Computed values

We ran r²SCAN on Ba3ZnTe2O9 (space group P-3m1) and found that its formation energy is -2.08 eV/atom.

We ran r2SCAN+rVV10 on Cu(C3H4O3N)2·2H2O (space group P-1) and found that its formation energy is -0.60 eV/atom.

When Pb2Li3Br7 (space group Cmc21) is calculated with r2SCAN+rVV10, the formation energy is -1.34 eV/atom.

When Zn3V4Zr2N3 (space group C2/c) is calculated with r²SCAN, the formation energy is -0.98 eV/atom.

We ran r²SCAN on SnMg4S6 (space group Cc) and found that its formation energy is -1.25 eV/atom.

We ran r²SCAN on AgYS2 (space group P2/m) and found that its formation energy is -1.55 eV/atom.

We ran r²SCAN on VCrCo6 (space group P-6m2) and found that its formation energy is 0.06 eV/atom.

We ran r²SCAN on Nb6Mo5Pt (space group Immm) and found that its formation energy is -0.23 eV/atom.

We ran r2SCAN+rVV10 on CuGaCOCl4 (space group P-1) and found that its formation energy is -1.05 eV/atom.

We ran r²SCAN on Sc4Ru2In5 (space group P2/m) and found that its formation energy is -0.50 eV/atom.

We ran r²SCAN on InCuDy (space group P-62m) and found that its formation energy is -0.51 eV/atom.

When Nb14ZnSn (space group P4/mmm) is calculated with r²SCAN, the formation energy is -0.01 eV/atom.

When BiAcRb2Se4 (space group P2/m) is calculated with r2SCAN+rVV10, the formation energy is -1.49 eV/atom.

We ran r2SCAN+rVV10 on GaZnCsAs2 (space group C2/m) and found that its formation energy is -0.49 eV/atom.

We ran r2SCAN+rVV10 on AgGdSrSe2S (space group Cmcm) and found that its formation energy is -1.79 eV/atom.

We ran r²SCAN on Pd2EuSb2 (space group P4/nmm) and found that its formation energy is -0.84 eV/atom.